Calculated properties

1. LiLuC₂O₆ [R3̄, no. 148], +1.6% [0001] uniaxial strain: HSE theoretical E_g 6.59 eV
2. Ta2NbSe6H3 [Cm]: DFT-LDA theoretical E_g 1.47 eV